VTa8 (space group #139), same cell size and shape as VMo8; PBEsol; single-crystal elastic constant C33 454.0 GPa; single-crystal elastic constant C44 97.44 GPa; Poisson's ratio (Voigt–Reuss–Hill average) 0.365; longitudinal acoustic velocity (polycrystalline average) 4.987 km s⁻¹; vt (polycrystal) 2.297 km s⁻¹; Debye temperature derived from elastic moduli 312.1 K
CuGeF6 (space group R-3); r2SCAN; degree of spin polarisation around EF -100 %; maximum local spin moment 0.814 μ_B
TaCr6Ge6 (space group #191); SOGGA; enthalpy of formation -0.18 eV atom⁻¹
SrCaTi4O10 (space group #1), (100) biaxial strain, ε = -1%; HSE06; calculated E_gap 4.62 eV
Fe2PtAu3Ir2 (space group Pmmm), +1.6% biaxial strain in the (010) plane, other dimensions held; PBEsol; mean NN distance 2.749 Å; minimum distance from Au to its nearest neighbors 2.753 Å; longest center-to-vertex distance in the Au coordination polyhedron 2.818 Å
CoReAs2 (space group P63/mmc); rSCAN; density of states within about 0.2 eV of the Fermi energy 0.622 states/eV per atom
Mg2DyIn3 (space group #65); PBEsol; V/N 23.2 Å^3/atom
RbLiHfF6 (space group #149); PBEsol; static k value 5.7
La2SiO5 (space group C2/c), +3% biaxial strain in the (001) plane; HSE06; average electron effective mass 0.65 m0
MnZnCu2Te4 (space group #111); r2SCAN (remark: not the ground state); enthalpy of formation -0.29 eV atom⁻¹
FeOCl, sheet; r2SCAN (remark: not the ground state); EA 6.52 eV
ordered Ga0.8Al0.2Sb (space group #8), (11-20) biaxial strain, ε = +1.6%; PET-MAD-S 1.6 (machine-learned potential); strain-induced change in total energy 4.565 meV per atom; average in-plane stress (tensile positive) 1.562 GPa
Li2InICl2 (space group #121); LDA; average electron effective mass 0.49 m0
LaFeSi (space group #129); optB88-vdW; density of states within about 0.2 eV of the Fermi energy 0.947 states/eV per atom
C6H14N4O6 (space group P21/c), +4.5% biaxial strain in the (100) plane; r2SCAN+D3(BJ) (remark: doubtful); hole conductivity effective mass (directional harmonic mean) 5.362 m0
Cd4SSe2Te (space group #160); AK13; hole conductivity effective mass (directional harmonic mean) 0.468 m0
TaFe (space group #221), collinear uudd ordering; LDA; magnetization M 0.00 μ_B/atom
BaNb6O16 (space group #38); r2SCAN+rVV10 (remark: doubtful); hole conductivity effective mass (directional harmonic mean) 2.276 m0
beta-zirconium nitride bromide; r2SCAN+rVV10; calculated Eg^dir 2.341 eV
La4NiO8 (space group Cmmm); HSE06 (remark: doubtful: the cells may differ in a second way, such as a distortion that only some of them made, so their differences needn't come from the stated change); calculated E_gap 2.07 eV
La3CuZrS7 (space group P63); HISS; calculated Eg^dir 3.318 eV; hole conductivity effective mass (directional harmonic mean) 1.135 m0
Ni6CuCo (space group #123); PBEsol; density ρ 9.398 g cm⁻³; mean NN distance 2.438 Å; a-axis length 4.918 Å; lattice constant c 3.467 Å; mean distance d_avg of the 12 nearest atoms from the Cu site 2.468 Å
Pb2HfZrO6 (space group Fm-3m), on the lattice of Pb2HfTiO6; LDA; hole conductivity effective mass (directional harmonic mean) 0.403 m0
TiNiSi-type MnCoSi; r2SCAN; magnetization M 1.32 μ_B/atom